Calculated properties

Crystal	System	Functional	Remark	O 1s binding energy shift in the initial-state approximation, relative to the O mean in the pristine film [eV]	Change in the atom's initial-state O 1s binding energy on introducing the defect [eV]
amorphous InGaZnO₄	O atom (bonded to 2 In and 2 Zn; 3.41 Å from the defect) at interstitial H (charge -1; as a hydroxyl; nearest metals Zn at 2.3 Å, Ga at 2.4 Å, Zn at 2.6 Å, Ga at 2.7 Å and Zn at 2.7 Å)	r²SCAN	not checked against measurements; a learned potential made the glass; the structure isn't a minimum in HSE06; it may ionize in a larger cell; metals trap two of the electrons, and in HSE06 such forms are almost never as stable as charge +1; includes a lasting rearrangement of the glass; without the cell's charged background, about 0.2 eV higher per unit of positive charge; with the core hole its sign may differ	0.52	0.07